Cs2K2Zn4Sb3P (Cm, No. 8) by PET-MAD-S 1.6 (machine-learned potential) -> formation energy -0.52 eV/atom
NbPtGe (Pnma, No. 62) by r2SCAN+SOC -> formation energy -0.57 eV/atom
NbCo2Al3 (P4/mmm, No. 123) by DFT (LDA) (remark: doubtful: it includes the strain energy of another functional's geometry) -> formation energy -0.54 eV/atom
Mg4N2HF (Imma, No. 74) by SCAN+rVV10 -> formation energy -1.35 eV/atom
Ag2SiS3 (Cmc21, No. 36) by LAK (remark: doubtful: it includes the strain energy of another functional's geometry) -> formation energy -0.55 eV/atom
HfZr3CN3 (P4mm) by DFT-r2SCAN -> formation energy -1.75 eV/atom
Cr2CoIrC (C2/m, No. 12) by vdW-DF-C09 (remark: doubtful: it includes the strain energy of another functional's geometry) -> formation energy -0.10 eV/atom
Ag2Rh2Pt5 (Imm2) by DFT-HSE06 -> formation energy 0.10 eV/atom